In the lab, AgNO3 (Pbca) shows a formation enthalpy of -129.39 kJ/mol (298 K). r²SCAN gives AgNO3 (R3m, No. 160) an E_form of -0.28 eV atom⁻¹.
r2SCAN+rVV10 gives BaSrMgSbP (Cmc2_1, No. 36) an E_form of -1.20 eV atom⁻¹.
r²SCAN predicts that Ba4HfRu3O12 (R-3m) has an E_form of -2.46 eV atom⁻¹.
r²SCAN gives Ti3O2 (R-3c, No. 167) an E_form of -2.26 eV atom⁻¹.
r²SCAN predicts that Bi3AlO6 (Cmc2_1, No. 36) has an E_form of -1.72 eV atom⁻¹.
r²SCAN gives CaAs2 (P21/m) an E_form of -0.86 eV atom⁻¹.
r²SCAN gives Sr3MnN3 (P6_3/m, No. 176) an E_form of -0.88 eV atom⁻¹.
r2SCAN+rVV10 predicts that Ge5Te6 (R-3m, No. 166) has an E_form of -0.04 eV atom⁻¹.
r2SCAN+rVV10 gives AgBiTeSe (P6_3mc, No. 186) an E_form of -0.23 eV atom⁻¹.
r²SCAN gives CaHfSiO5 (C2/c, No. 15) an E_form of -3.47 eV atom⁻¹.
r2SCAN+U gives CuFe2(P2O7)2 (P2_1/c, No. 14) an E_form of -2.17 eV atom⁻¹.
r²SCAN predicts that CuPt-ordered In0.5Ga0.5P has an E_form of -0.41 eV atom⁻¹.
r2SCAN+U gives ordered Rb0.5Na3.5CoO3 (C2/m, No. 12) an E_form of -1.42 eV atom⁻¹.
r2SCAN+U gives BaCo2(PO4)2 (P2_1/c, No. 14) an E_form of -2.45 eV atom⁻¹.
r²SCAN gives MgAu2O4 (I4_1/a, No. 88) an E_form of -0.97 eV atom⁻¹.
r²SCAN predicts that BaMo6Se6 (P-6, No. 174) has an E_form of -0.85 eV atom⁻¹.
Experimentally, MgMoO4 (C2/m) has a formation enthalpy of -1401.2 kJ/mol, or -2.4205 eV/atom (298 K). r²SCAN predicts that MgMoO4 (Cmcm) has an E_form of -2.48 eV atom⁻¹.
r²SCAN gives Na3AlAs2 (Ibam) an E_form of -0.66 eV atom⁻¹.
r2SCAN+U gives SrMn2(P2O7)2 (P-1, No. 2) an E_form of -2.56 eV atom⁻¹.
r2SCAN+rVV10 predicts that ZrNBr (R-3m) has an E_form of -1.94 eV atom⁻¹.
r2SCAN+U predicts that double perovskite Sm2CoMnO6 has an E_form of -2.84 eV atom⁻¹.
r2SCAN+rVV10 gives W2MoS6 (P-6m2) an E_form of -0.93 eV atom⁻¹.
Measurements on SiC (β, cubic, F-43m) find a formation enthalpy of -65.3 kJ/mol (298 K). r²SCAN gives 27R-SiC (R3m) an E_form of -0.30 eV atom⁻¹.
r2SCAN+U predicts that NiScTeO6 (P42nm) has an E_form of -1.86 eV atom⁻¹.
In the lab, Na3CrCl6 (P-31c) shows a formation enthalpy of -415.7 kcal/mol. r2SCAN+U predicts that Na3CrCl6 (P-31c, No. 163) has an E_form of -1.82 eV atom⁻¹.
r2SCAN+U predicts that CoSb2O6 (P-31m) has an E_form of -1.55 eV atom⁻¹.
r2SCAN+rVV10 gives TeSO5 (P-1, No. 2) an E_form of -1.26 eV atom⁻¹.
r²SCAN gives EuCuSeF (P4/nmm, No. 129) an E_form of -2.20 eV atom⁻¹.
r²SCAN gives ZnTe6O13 (R-3) an E_form of -1.12 eV atom⁻¹.
r²SCAN gives AgRuO4 (I41/a) an E_form of -0.66 eV atom⁻¹.
r²SCAN predicts that SmBi2O4I (P4/mmm, No. 123) has an E_form of -2.07 eV atom⁻¹.
r²SCAN predicts that SrMn2Ge2 (I4/mmm) has an E_form of -0.52 eV atom⁻¹.